Simulation summary

Formula, System, Functional, Remark, Atoms-in-molecules (AIM) charge on Ti in the ground state [e], Atoms-in-molecules (AIM) charge on Ti with the core vacancy present and its charge counted [e], Initial-state Ti 2p3/2 CLS range over like atoms (max − min) [eV]
pristine C54 TiSi2(001), "surface Ti atom (bonded to H and 8 Si, and to Si of the adsorbate; 0.1 Å above the adsorbate-free surface's top heavy atom; one of 3 alike) beside intact adsorbed Si2H6, at a coverage of 0.64/nm²", r2SCAN on r2SCAN+rVV10 geometries, "the thin slab distorts; the surface is metastable, as it has a lower form; partly dissociated, with a bond stretched by over 18%; at best metastable, as a reacted form is lower", 1.31, 0.91, 0.31